DFT results

| Formula | Space group | Method | Result |
|---|---|---|---|
| C12H20ClN5 | P-1 | r2SCAN+rVV10 | occupation n_3p per Cl atom 5.1; VBM-referenced center of mass of the occupied Cl 3p partial DOS -3.20 eV |
| Li2PbHfF8 | I-4 | r2SCAN | minimum Li–F interatomic distance 1.90 angstrom; minimum Hf–F interatomic distance 2.07 angstrom; minimum Pb–F interatomic distance 2.47 angstrom |
| Al₉Co₂La | I4₁/amd | r2SCAN | La 5d partial density of states at the Fermi level per eV per La atom 0.69; La 4f partial density of states at the Fermi level per eV per La atom 0.18; Co 3d partial density of states at the Fermi level per eV per Co atom 0.70; Al 3p partial density of states at the Fermi level per eV per Al atom 0.24 |
| AlFeY | Amm2 | r2SCAN | shear modulus μ 55.3 GPa; E-modulus 135 GPa; Poisson's ratio ν 0.22; ρ 5.12 g cm⁻³; bulk modulus B 82.0 GPa; AU 0.05 |
| FeLiN | Pnma | r2SCAN | atomic volume 11 Å³ per atom |
| HfMn₅Nb₄ | P4/mmm | r2SCAN | imaginary dielectric function ε2 (interband only) at 3 eV 28; imaginary dielectric function ε2 (interband only) at 5 eV 14 |
| Li2VO(SO4)2 | I4cm | r2SCAN+U | incompressibility 46 GPa |
| CsF₉Pu₃ | P6̄m2 | r2SCAN+U | absolute local spin moment on Pu including SOC 4.28 μB |